Calculated properties

Q: What does r2SCAN give for RhPt3Ge4 (rhodium platinum germanide) (#6)?
A: The mean interband ε2 from 800 to 2500 nm is 17.

Q: What does r2SCAN give for Sc4Ru2PdCu intermetallic (#166)?
A: The mean interband ε2 from 800 to 2500 nm is 41.

Q: What does r2SCAN give for CaLa2PtAl3Ge2 (Amm2)?
A: The mean interband ε2 from 800 to 2500 nm is 17.

Task: estimate the r2SCAN result for S2Sc5Se5 (#12).
Answer: mean interband ε2 from 800 to 2500 nm 4.4

Q: What does r2SCAN give for La10O3Si8 (#191)?
A: The mean interband ε2 from 800 to 2500 nm is 14.

Q: What does r2SCAN give for RhIr (C2/m)?
A: The mean interband ε2 from 800 to 2500 nm is 67.

Task: estimate the r2SCAN result for NiPt2Zn intermetallic (#65).
Answer: mean interband ε2 from 800 to 2500 nm 38

Task: estimate the r2SCAN result for YCmO4 (#166).
Answer: mean interband ε2 from 800 to 2500 nm 7.3

Q: What does r2SCAN give for Rh2CuAl8 intermetallic (#12)?
A: The mean interband ε2 from 800 to 2500 nm is 40.

Task: estimate the r2SCAN result for RuAuZn (P4/nmm).
Answer: mean interband ε2 from 800 to 2500 nm 40

Task: estimate the r2SCAN result for NdIr2Si2 (I4/mmm).
Answer: mean interband ε2 from 800 to 2500 nm 24

Task: estimate the r2SCAN result for YIr2In5 intermetallic (#71).
Answer: mean interband ε2 from 800 to 2500 nm 34

Task: estimate the r2SCAN result for Ge2La3Si2 (#12).
Answer: mean interband ε2 from 800 to 2500 nm 27

Q: What does r2SCAN give for MgZrAgSn intermetallic (#47)?
A: The mean interband ε2 from 800 to 2500 nm is 18.

Q: What does r2SCAN give for Zr8Co2Zn intermetallic (#12)?
A: The mean interband ε2 from 800 to 2500 nm is 45.

Task: estimate the r2SCAN result for V2NiPd intermetallic (#123).
Answer: mean interband ε2 from 800 to 2500 nm 43